Compound & Case & Theory & QTAIM charge of the reacting F atom in the transition state [e] \\
\hline
W(110) at a terrace loading of 8.0 F/nm² & etch step *WF4 + *F → WF5(g) (the W is an adatom, and takes F from the terrace), cell area 1.13 nm² & r2SCAN+rVV10 & -0.71 \\